Calculated properties

clean Si(111)-2×2 with adatoms, band of the rock of GeH3 bonded to Si (2 modes per cell) at the reacting site after the step GeH4(g) → GeH3* + H* (at an adatom and the nearest rest atom (bare Si and bare Si)), slab model with a cell area of 1.5 nm² | r2SCAN+rVV10 (remark: not checked against measurements; this method's intensities are noisy on Si and Ge, and weak ones by twofold or more; the product may have lower forms) | infrared intensity (per cell, field normal to the surface) 0.7 km/mol
β-Si3N4(0001) functionalized with NH2 at 6.0/nm² and NH at 6.0/nm², band of the bend of NH bonded to two Si (the lower in wavenumber of 2 such; one mode per cell) at the reacting site before the step N-H* + Hf(NEtMe)4 → N-Hf(NEtMe)3* + HNEtMe, slab model with a cell area of 1.5 nm² | rev-vdW-DF2 (remark: not checked against measurements) | infrared intensity (per cell, field normal to the surface) 1.9 km/mol
hydroxylated α-Al2O3(0001) surface with 15.3 bridging OH groups per nm², band of the O-H stretch of weakly hydrogen-bonded OH bonded to two Al (mixed with the O-H stretch of hydrogen-bonded OH bonded to two Al; one mode per cell) at the reacting site before the step O-H* + O-MoF5* → (O)2MoF4* + HF (earlier: MoF6 binds at O-H and loses F as HF), slab model with a cell area of 1.4 nm² | r2SCAN+rVV10 (remark: not checked against measurements) | infrared intensity (per cell, field normal to the surface) 42 km/mol
α-cristobalite SiO2(101) with 4.9 single silanols per nm², band of the rock of NH2 bonded to Hf (one mode per cell) at the reacting site after the step O-HfCl3* + NH3 → O-HfCl2(NH2)* + HCl (earlier: HfCl4 binds at O-H and loses Cl as HCl), 1.6 nm² cell | DFT (PBEsol) (remark: not checked against measurements; the product may have lower forms; rough, from few k-points) | infrared intensity (per cell, summed over both in-plane directions) 51 km/mol